{"compound": "non-crystalline HfO2 with 6.7 surface OH groups per square nanometer", "system": "reaction O-H* + Hf(NMe2)4 → O-Hf(NMe2)3* + HNMe2 (Hf(NMe2)4 = tetrakis(dimethylamido)hafnium) at a full inhibitor layer of (dimethylamino)dimethyl(3,3,3-trifluoropropyl)silane (bound by SiMe2(C2H4CF3)(NMe2) + H* → SiC5H10F3* + C2H7N; 1.7 per nm²), surface cell area 1.19 nm², p = 10 Pa", "method": "transition-state theory on rev-vdW-DF2//r2SCAN+rVV10", "remark": "not checked against measurements; a surface atom is drawn up, over an unknown barrier; from a constrained structure, not a true saddle; one patch of a glass that a learned potential made; the top may be a constrained point on the way into the layer; with estimated vibrations", "base-10 logarithm of the per-site net rate in s⁻¹ at 150 °C, assuming no competing reactions": -10.9, "base-10 logarithm of the per-site net rate in s⁻¹ at 250 °C, assuming no competing reactions": -9.9, "base-10 logarithm of the per-site net rate in s⁻¹ at 350 °C, assuming no competing reactions": -9.3}
{"compound": "methylated amorphous SiO2 (a model of SiOCH), with 2.8 Si-CH3 and 1.4 OH per nm², carrying the product of Mo(CO)6 → Mo(CO)5* + CO", "system": "H2 adsorbed, lateral cell area: 1.45 nm²", "method": "r2SCAN+rVV10", "remark": "one patch of a glass that a learned potential made; the slab may have a lower form", "shortest hydrogen–oxygen distance, from the molecule to the surface [Å]": 2.57}